1. gaseous Co(NMe2)2⁻, triplet, anion of: bis(dimethylamido)cobalt: ωB97X-D3(BJ) net atomic charge of cobalt in the Hirshfeld scheme -0.01 e, Hirshfeld charge per dimethylamido ligand -0.50 e, net Hirshfeld spin population at the Co site 1.90, ρ_spin(Hirshfeld) per NMe₂ ligand 0.05
2. gaseous CoF2⁺, quintet, cation of: cobalt difluoride: ωB97X-D3(BJ) net atomic charge of cobalt in the Hirshfeld scheme 1.18 e, Hirshfeld charge on each F atom -0.09 e, net Hirshfeld spin population at the Co site 3.23, integrated spin density on each F atom (Hirshfeld partitioning) 0.38
3. gaseous CoCl⁺, quartet, cation of: cobalt monochloride: ωB97X-D3(BJ) net atomic charge of cobalt in the Hirshfeld scheme 1.00 e, net atomic charge of chlorine in the Hirshfeld scheme 0.00 e, net Hirshfeld spin population at the Co site 2.70, net Hirshfeld spin population at the Cl site 0.30
4. gaseous CoH(CO)2⁻, doublet, anion of: dicarbonylhydridocobalt: ωB97X-D3(BJ) net atomic charge of cobalt in the Hirshfeld scheme -0.18 e, net atomic charge of hydrogen in the Hirshfeld scheme -0.25 e, q_Hirshfeld per CO ligand -0.29 e, net Hirshfeld spin population at the Co site 1.27, net Hirshfeld spin population at the H site 0.00, Hirshfeld spin per CO -0.14